Calculated properties

When orthorhombic Ta2AsP (space group Pmc2_1, No. 26) (on the lattice of Mo2AsP) is calculated with r²SCAN, the density of states within about 0.2 eV of the Fermi energy is 0.269 states/eV per atom.
When orthorhombic YWO4 (space group Cmmm, No. 65) (-2% biaxial strain in the (001) plane) is calculated with HSE06, the density of states within about 0.2 eV of the Fermi energy is 0.360 states/eV per atom, the total energy per atom referenced to zero strain is 8.332 meV atom⁻¹ and the direction-averaged in-plane stress σ_ip (positive for tension) is -5.053 GPa.
We ran LDA+U on tetragonal Ba3CuN2O (space group P4/mmm, No. 123) (remark: doubtful: a missing or small moment may come from starting with too little spin, or none) and found that its density of states within about 0.2 eV of the Fermi energy is 0.456 states/eV per atom.
When Mo2P3 (space group P-6m2) (+0.75% biaxial strain in the (0001) plane) is calculated with r²SCAN, the density of states within about 0.2 eV of the Fermi energy is 0.189 states/eV per atom, the total energy per atom referenced to zero strain is 1.566 meV atom⁻¹ and the direction-averaged in-plane stress σ_ip (positive for tension) is 2.087 GPa.
We ran SCAN+rVV10 on tetragonal Ta4WCr (space group P4/mmm, No. 123) and found that its density of states within about 0.2 eV of the Fermi energy is 1.060 states/eV per atom.
When cubic Co3NiRu4 (space group Im-3m, No. 229) is calculated with HSEsol, the density of states within about 0.2 eV of the Fermi energy is 0.378 states/eV per atom, the spin polarization near E_F is -61.67 % and the largest local magnetic moment (spin contribution) is 2.381 μB.
We ran LDA (VWN) on L12 Ni3Sn (space group Pm-3m, No. 221) and found that its density of states within about 0.2 eV of the Fermi energy is 0.701 states/eV per atom and its average Fermi velocity is 1.485 10⁵ m/s.
We ran HSE12s on Y2PdCd (space group P4/mmm) and found that its density of states within about 0.2 eV of the Fermi energy is 0.559 states/eV per atom and its average Fermi velocity is 4.941 10⁵ m/s.